[r2SCAN+SOC] ordered TiSe0.5S0.5 (space group Imm2), ε_biax = -1.5% in the (100) plane (remark: doubtful): average DOS within approximately ±0.2 eV of the Fermi level = 0.168 states/eV per atom